Calculated properties

## Ga-doped tetragonal (P42/nmc) Hf<sub>0.5</sub>Zr<sub>0.5</sub>O<sub>2</sub> with Ga on 6.25% of cation sites and compensating vacancies on 1.56% of O sites, lattice-matched to the polar phase's (111) plane under -2% biaxial strain, own minimum-energy orientation, cation disorder from a single Hf<sub>15</sub>Zr<sub>15</sub>Ga<sub>2</sub>O<sub>63</sub> SQS
r²SCAN+rVV10 results
remark: this method missed its lab check; the tetragonal cell is distorted, and is tetragonal only on average; the cell is held, and may deform if free
mean static relative permittivity at constant strain: 34.8
clamped out-of-plane static dielectric constant, with the fourfold axis tilted about 55° from the normal: 39.9
lowest principal low-frequency permittivity at constant strain, electronic plus ionic: 18.7
ε<sub>2</sub>^S (static, ε<sub>1</sub>^S ≤ ε<sub>2</sub>^S ≤ ε<sub>3</sub>^S, principal values): 38.4
highest principal static k value at fixed strain: 47.4

## gaseous VH4⁻, triplet, anion of: vanadium tetrahydride
ωB97X-D3(BJ) results
Hirshfeld atomic charge of V: -0.04 e
Hirshfeld charge per H atom: -0.24 e
Hirshfeld atomic spin population of vanadium: 2.02
Hirshfeld spin population per H atom: -0.01

## lone gold adatom on the graphene surface
rev-vdW-DF2 results
remark: the same calculation in r2SCAN+rVV10 missed its lab check on metal adatoms
E<sub>ad</sub>, free-atom reference (negative for exothermic adsorption): -0.384 eV

## gas-phase dissociation ZnMe(SMe)⁺ → Zn(SMe) + CH3⁺
ωB97M-V//ωB97X-D3(BJ) results
remark: not checked against measurements
reaction energy for dissociation at 0 K: 4.32 eV

## amorphous SiOCN with 11% H (modelled as Si40O40N18C10H14), one H2 molecule, at one cell's lowest site, centred 2.55 Å from the nearest atom of the undisturbed glass, closest contact H to H 2.40 Å
r²SCAN+rVV10 results
remark: not checked against measurements; the glass is a bond-switching model
solution energy (relative to the free gas, negative if bound): -0.14 eV
zero-point vibrational energy (ZPVE) correction to the solution energy: 0.05 eV

## TS2 structure for aqueous-phase Ge–Si scission of GeH<sub>2</sub>(SiH<sub>3</sub>)-SiH<sub>3</sub> (a molecular model of SiGe) by the OH⁻ anion, 3 further explicit waters, etchant at 1 mol/L, direct path with no adduct; at this point: H transfer
B3LYP-D4/C-PCM results
Ge–Si distance to the leaving group: 4.119 Å
imaginary frequency (absolute value): 1220 cm-1

## 2H-MoSe2 (P63/mmc), interstitial B
HSE06 hybrid DFT results
remark: a lower state may be missing; this method missed its lab check on levels
PL FWHM (300 K, electron capture, initial charge 0): 0.33 eV

## H<sub>3</sub>PO<sub>4</sub>-promoted Si–O bond cleavage by water in the gallium silicate cluster Si(OH)<sub>3</sub>-OGa(OH)<sub>2</sub>(H<sub>2</sub>O) in aqueous solution, explicit solvation by 3 further H2O, 1 mol dm⁻³ etchant, by an associative mechanism
ωB97M-V/SMD//B3LYP-D4 results
remark: this method missed its lab check; includes the metal's uptake of water; the metal may hold too few waters; forms with a further bridge, which can be much lower, were left out
electronic energy change on forming the reactant complex from the isolated reactants: -101.0 kJ mol⁻¹
E<sub>el</sub>(TS1, Si-O formation) − E<sub>el</sub>(separated reactants): -40.8 kJ mol⁻¹
electronic energy of INT1 (adduct) relative to the isolated reactants: -44.6 kJ mol⁻¹
E<sub>el</sub>(TS2, 2 H transfers) − E<sub>el</sub>(separated reactants): -24.4 kJ mol⁻¹
electronic energy change on forming the second intermediate (an adduct) from the isolated reactants: -46.8 kJ mol⁻¹
electronic energy of the third transition state (2 hydrogen transfers) with respect to the isolated reactants: -34.5 kJ mol⁻¹

## ferroelectric orthorhombic ZrO<sub>2</sub>, lithium interstitial defect (Li<sub>i</sub>)
DD-RSH-CAM results
remark: the carriers may be the host's own; a lower state may be missing; this method missed its lab check
transition level ε(0/+) measured from the VBM: 5.63 eV
transition level ε(0/+) measured down from the CBM: 0.83 eV

## Ga<sub>2</sub>O<sub>3</sub> (C2/m), β-Ga₂O₃-type cell with a longest and b shortest, β = 104°, strain applied only perpendicular to the (100) planes, transverse dimensions held constant
r2SCAN meta-GGA results
remark: not checked against measurements; in r2SCAN an instability sets in before the peak
uniaxial-strain ideal strength σ<sub>ideal</sub> at the first Cauchy stress maximum: 14.5 GPa
engineering strain at the peak of the tensile stress–strain curve: 9.0 %
ideal strength divided by the uniaxial-strain modulus: 0.060

## scission of the Si-N bond of Si(NHSiH<sub>3</sub>)(NH<sub>2</sub>)<sub>2</sub>-NHSiH<sub>3</sub> (a Si3N4 model cluster) by HF<sub>2</sub>⁻ in aqueous solution, explicit solvation by 3 further H2O, 1 mol dm⁻³ etchant, by an associative mechanism
r²SCAN-D4/SMD//B3LYP-D4 results
remark: this method missed its lab check; probably overstates the barrier, as another protonated group would leave first; ωB97M-V's Si-N barriers are far below those from measured etch rates
Gibbs free energy barrier at 25 °C (largest rise from the reactants or any preceding minimum): 55.8 kJ mol⁻¹
log₁₀(k<sub>TST</sub>/s⁻¹) per bond (25 °C, [etchant] = 1 M): 3.0

## β-Si<sub>3</sub>N<sub>4</sub>(0001) surface with 6.0 F atoms and 6.0 NH groups per nm², etch step (*N)2(*NH)SiF + CH3F(g) → (*N)2SiF2 + *NH(CH3) (CH3F breaking the Si-N back bond (to *NH)), supercell cross-section 1.50 nm²
RPBE//r²SCAN+rVV10 results
remark: r2SCAN+rVV10 missed its lab check on barriers; a lower path may exist
activation energy from the adsorbed state: 4.00 eV
barrier height relative to the separated reactants: 4.08 eV
reverse activation energy from an intermediate: 1.90 eV
overall energy barrier (largest rise from any state to a later one): 4.08 eV

## Si, germanium-cobalt pair (Ge<sub>Si</sub>–Co<sub>i</sub>), charge +1, spin 1, about C2v symmetry, nucleus: Co with 9 Si at 2.42 to 2.75 Å and 1 Ge at 2.77 Å, part of the defect and with the most spin
PBEsol on HSE06 geometries results
remark: transition-metal guests' couplings missed their lab check; the orbital term is left out, and may be large
⁵⁹Co isotropic hyperfine parameter a: -89.3 MHz
anisotropic ⁵⁹Co hyperfine parameter b (A∥ = a + 2b): 1.39 MHz

## 3C-SiC (F-43m), substitutional nitrogen impurity at the carbon site (NC), defect charge of +1
DFT (PBEsol) results
d(N–Si) for the 4 closest Si atoms: 1.91 Å
N–Si bond-stretching force constant (4 nearest Si neighbours): 4.3 eV/Å²

## reaction 3 NiSi(s) + Si3H8(g) → 3 NiSi2(s) + 4 H2(g)
rev-vdW-DF2 results
remark: not checked against measurements
reaction energy (electronic): -0.84 eV
reaction free energy at 200 °C with each gas at 1 bar: -2.31 eV
reaction free energy at 300 °C with each gas at 1 bar: -2.58 eV
reaction free energy at 400 °C with each gas at 1 bar: -2.85 eV

## gas-phase silylation Cu(Me-amd) + SiH4 → Cu(SiH3) + HMe-amd, HMe-amd: N,N'-dimethylacetamidine, Me-amd: N,N'-dimethylacetamidinate
r²SCAN-D4//ωB97X-D3(BJ) results
remark: not checked against measurements; the saddle lies below the separated products
enthalpy barrier at 298 K with respect to the free reactants on the singlet potential energy surface: -54.0 kJ mol⁻¹

## N/Ge(100), coverage 12.5 N nm⁻², adsorbed on the clean p(2×2) buckled-dimer reconstruction, reaction NH3(g) → N(surface) + 3/2 H2(g), 1.28 nm^2 surface supercell
RPBE//r²SCAN+rVV10 results
remark: r2SCAN+rVV10 missed its lab check on metals; a rebuilt layer, which a real surface needn't reach
ΔE<sub>r</sub> averaged over coverage from 0 to this value: 1.27 eV

## gaseous NiS⁺, cation of: nickel monosulfide
ωB97M-V//ωB97X-D3(BJ) results
ground state multiplicity M: 4

## tetragonal (P42/nmc) HfO2 with Gd on 6.25% of the cation sites, Sc on 6.25% of the cation sites and compensating vacancies on 3.12% of the O sites, stress-free, one quasi-random Hf28Gd2Sc2O62 cell
DFT-LDA results
remark: the same calculation in r2SCAN+rVV10 missed its lab check; the tetragonal cell is distorted, and is tetragonal only on average
E − E_Pca2_1: -17.4 meV per formula unit

## an isolated pair of neutral Se and Pb atoms, lowest electronic state found
scalar-relativistic r²SCAN results
energy difference ΔE between the second-lowest and lowest electronic configurations found at a separation of 0.35 Å: 0.56 eV
energy difference ΔE between the second-lowest and lowest electronic configurations found at a separation of 0.4 Å: 0.45 eV
energy difference ΔE between the second-lowest and lowest electronic configurations found at a separation of 0.5 Å: 0.35 eV
energy difference ΔE between the second-lowest and lowest electronic configurations found at a separation of 0.6 Å: 0.06 eV
energy difference ΔE between the second-lowest and lowest electronic configurations found at a separation of 0.7 Å: 0.07 eV
energy difference ΔE between the second-lowest and lowest electronic configurations found at a separation of 0.8 Å: 0.50 eV

## Ni<sub>2</sub>Si (Pnma), nickel self-interstitial (Ni<sub>i</sub>), two Ni atoms sharing one Ni site, pair axis roughly ∥ ⟨001⟩
RPBE + dilute-defect thermodynamics with r²SCAN vibrations results
remark: not checked against measurements
log₁₀ of the thermal-equilibrium defect concentration per lattice site at 400 °C at exact stoichiometry: -19.5
log10 c<sub>eq</sub> (per lattice site) at 400 °C, Ni-rich by 0.2 at.%: -18.2
log10 c<sub>eq</sub> (per lattice site) at 400 °C, Si-rich by 0.2 at.%: -23.4

## N_O in amorphous In-Ga-Zn-O (In:Ga:Zn = 3:1:2), on a threefold-coordinated O site with In neighbors at 2.08, 2.09 and 2.12 Å in the pristine host
r2SCAN meta-GGA results
remark: a learned potential made the glass; not checked against measurements, and a related check on crystals missed; a single hole may be bound too weakly; one site in one model; in a larger cell the conduction band may take its electrons
transition level ε(−/0) measured down from the CBM: -0.04 eV
transition level ε(−/0) measured from the VBM: 1.11 eV

## atomic Ir adsorbed on Ir(211) precovered with 5.5 H per nm², 1.09 nm² cell
optB88-vdW//rev-vdW-DF2 results
remark: the same calculation in rev-vdW-DF2 missed its lab check on clean surfaces
formation energy relative to Ir(s): 1.02 eV
weakening of adsorption relative to the clean surface (positive if weaker): 0.53 eV

## gaseous V(NMe2), name: (dimethylamido)vanadium
CCSD(T)//ωB97X-D3(BJ) results
remark: not checked against measurements
vertical ionization potential: 6.27 eV
IP_ad: 6.12 eV
electron affinity at the fixed neutral geometry: 0.69 eV
adiabatic electron affinity (AEA): 0.74 eV
anion VDE: 0.76 eV